Simulation summary

With r²SCAN+DMFT at 600 K with a fixed double counting, paramagnetic, we obtain for Ni3Pd5Se [Amm2] (double counting: fixed, bands: r2scan, kelvin: 600) a PM-state E_gap (DMFT) of 0.0 eV, a largest long-lived local moment along one axis in paramagnetic DMFT of 0.58 μ_B and a largest single-axis instantaneous local moment from dynamical mean-field theory of 1.04 μ_B.